With PBEsol, we obtain for LaYAl2O6 in No. 155 a ρ of 5.998 g/cm3, an average nearest-neighbor distance of 1.983 angstrom, an a of 5.309 angstrom, a lattice parameter c of 12.85 angstrom, a mean interatomic distance between yttrium and its 3 nearest neighbouring atoms of 2.275 angstrom and a mean interatomic distance between lanthanum and its 3 nearest neighbouring atoms of 2.392 angstrom. Calculations on Zr5AsSb3 in No. 193 with LDA yield a ρ of 8.183 g/cm3, an average nearest-neighbor distance of 2.801 angstrom, an a of 8.497 angstrom, a lattice parameter c of 5.818 angstrom and a mean interatomic distance between arsenic and its 8 nearest neighbouring atoms of 2.730 angstrom. Calculations on WZrMo2Se8 in No. 25 with rev-vdW-DF2 yield a ρ of 7.092 g/cm3, an average nearest-neighbor distance of 2.567 angstrom, an a of 3.381 angstrom, a cell parameter along the b axis of 12.94 angstrom, a lattice parameter c of 5.882 angstrom and a mean interatomic distance between molybdenum and its 6 nearest neighbouring atoms of 2.561 angstrom. With PBE, we obtain for MoAu5 in No. 164 a ρ of 16.99 g/cm3, an average nearest-neighbor distance of 2.788 angstrom, an a of 4.643 angstrom, a lattice parameter c of 5.658 angstrom, a mean interatomic distance between molybdenum and its 8 nearest neighbouring atoms of 2.845 angstrom and a mean interatomic distance between gold and its 8 nearest neighbouring atoms of 2.838 angstrom. With PBEsol, we obtain for AgAlSeS in No. 24 a ρ of 4.575 g/cm3, an average nearest-neighbor distance of 2.363 angstrom, an a of 5.685 angstrom, a cell parameter along the b axis of 5.843 angstrom, a lattice parameter c of 10.74 angstrom and a mean interatomic distance between selenium and its 4 nearest neighbouring atoms of 2.507 angstrom. With PBEsol, we obtain for V10B4PbSi in No. 97 a ρ of 6.976 g/cm3, an average nearest-neighbor distance of 2.185 angstrom, an a of 5.840 angstrom, a lattice parameter c of 11.00 angstrom, a mean interatomic distance between silicon and its 10 nearest neighbouring atoms of 2.519 angstrom and a mean interatomic distance between lead and its 10 nearest neighbouring atoms of 2.641 angstrom. With PBEsol, we obtain for Hf2SnGeO8 in Immm a ρ of 8.069 g/cm3, an average nearest-neighbor distance of 1.973 angstrom, an a of 6.242 angstrom, a cell parameter along the b axis of 6.656 angstrom, a lattice parameter c of 6.700 angstrom and a mean interatomic distance between germanium and its 6 nearest neighbouring atoms of 1.937 angstrom. With PBE, we obtain for Ga4BiSb3 in No. 107 a ρ of 6.667 g/cm3, an average nearest-neighbor distance of 2.849 angstrom, an a of 6.428 angstrom, a mean interatomic distance between bismuth and its 4 nearest neighbouring atoms of 2.923 angstrom and a mean interatomic distance between antimony and its 4 nearest neighbouring atoms of 2.841 angstrom. Calculations on Ba4ZrTiSn2O12 in No. 139 with r2SCAN yield a ρ of 6.650 g/cm3, an average nearest-neighbor distance of 2.207 angstrom, an a of 5.828 angstrom, a lattice parameter c of 16.44 angstrom, a mean interatomic distance between titanium and its 6 nearest neighbouring atoms of 1.997 angstrom and a mean interatomic distance between zirconium and its 6 nearest neighbouring atoms of 2.106 angstrom. Calculations on Ga4P3N in No. 215 with PBE yield a ρ of 4.377 g/cm3, an average nearest-neighbor distance of 2.185 angstrom, an a of 5.270 angstrom, a mean interatomic distance between nitrogen and its 4 nearest neighbouring atoms of 2.083 angstrom and a mean interatomic distance between phosphorus and its 4 nearest neighbouring atoms of 2.356 angstrom. Calculations on Na2BaMgPNO8 in No. 143 with PBE yield a ρ of 3.688 g/cm3, an average nearest-neighbor distance of 1.734 angstrom, an a of 5.206 angstrom, a lattice parameter c of 7.300 angstrom, a mean interatomic distance between phosphorus and its 4 nearest neighbouring atoms of 1.550 angstrom and a mean interatomic distance between nitrogen and its 4 nearest neighbouring atoms of 1.406 angstrom. With PBEsol, we obtain for RuPtRh2Ni2 in C2/m a ρ of 13.39 g/cm3, an average nearest-neighbor distance of 2.587 angstrom, an a of 4.581 angstrom, a cell parameter along the b axis of 7.870 angstrom, a lattice parameter c of 4.522 angstrom and a lattice parameter β (conventional cell) of 109.5 deg. Calculations on NbRuO4 in No. 14 with PBE yield a ρ of 6.889 g/cm3, an average nearest-neighbor distance of 2.033 angstrom, an a of 4.990 angstrom, a cell parameter along the b axis of 4.982 angstrom, a lattice parameter c of 5.003 angstrom and a lattice parameter β (conventional cell) of 90.26 deg. With PBEsol, we obtain for Al7GaP2As6 in No. 44 a ρ of 3.592 g/cm3, an average nearest-neighbor distance of 2.416 angstrom, an a of 7.954 angstrom, a cell parameter along the b axis of 7.956 angstrom, a lattice parameter c of 11.25 angstrom and a mean interatomic distance between gallium and its 4 nearest neighbouring atoms of 2.434 angstrom. With PBE, we obtain for Sn3SiGe2O12 in No. 3 a ρ of 4.120 g/cm3, an average nearest-neighbor distance of 1.788 angstrom, an a of 6.019 angstrom, a cell parameter along the b axis of 5.283 angstrom, a lattice parameter c of 9.146 angstrom and a lattice parameter β (conventional cell) of 90.88 deg. Calculations on Cs6BiSb in No. 123 with PBE yield a ρ of 4.463 g/cm3, an average nearest-neighbor distance of 4.076 angstrom, a mean interatomic distance between antimony and its 8 nearest neighbouring atoms of 4.068 angstrom and a mean interatomic distance between bismuth and its 8 nearest neighbouring atoms of 4.102 angstrom.